Simulation summary

protonolysis reaction TaF5 + CH3CH(CH3)OH → Ta(CH3CH(CH3)O)F4 + HF in the gas phase; r²SCAN-D4//ωB97X-D3(BJ) (remark: the same calculation in ωB97M-V missed its lab check on activation energies; the saddle lies below the separated products); singlet TS enthalpy relative to isolated reactants (T = 298 K) -23.0 kJ/mol